Simulation summary

Q: What does r2SCAN give for Al2 Pt3 Sr1 (P6/mmm)?
A: The ωp is 5.70 eV, the root-mean-square Fermi velocity is 9.79 ×10⁵ m/s, the ρλ is 16.1 ×10⁻¹⁶ Ω m², the ħω_p,min is 3.36 eV, the largest principal value of ωp is 8.66 eV and the ρλ product along the best axis is 7.63 ×10⁻¹⁶ Ω m².

Q: What does r²SCAN+rVV10 give for Ag1 Cl6 Rb1 Tl1 (C2)?
A: The absolute local spin moment on Ag including SOC is 0.40 Bohr magnetons.

Q: What does r2SCAN give for Ag2 S4 Sn1 Y1 (I4̄m2)?
A: The Vzz at the Y nucleus is -0.20 ×10²¹ V/m², the asymmetry parameter η of the Y EFG tensor is 0.02, the Vzz at the Sn nucleus is -0.40 ×10²¹ V/m² and the asymmetry parameter η of the Sn EFG tensor is 0.09.

Q: What does r²SCAN+rVV10 give for Ce1 K2 Pu1 S4 (P2/m)?
A: The spontaneous magnetization is 0.053 T.

Task: estimate the r²SCAN+rVV10 result for KLi2NpI6 (R3).
Answer: total magnetic moment per atom 0.40 μ_B/atom

Task: estimate the r²SCAN+rVV10 result for C34H30N4O12 (P-1).
Answer: average Bader charge of C 0.32 e, average Bader charge of H 0.31 e, average Bader charge of O -1.25 e and average Bader charge of N -1.30 e

Q: What does r2SCAN give for Ca1 Co1 In6 (P4/mmm)?
A: The bulk modulus is 53 GPa.

As measured, Bi2Se3 (tetradymite, R-3m) has a band gap of 0.27 eV (298 K).
Task: estimate the HSE06 result for bismuth selenide (Bi₂Se₃) (P3̄m1).
Answer: calculated Eg (direct) 0.94 eV, calculated band gap with SOC 0.23 eV and calculated lowest direct bandgap including spin-orbit interaction 0.23 eV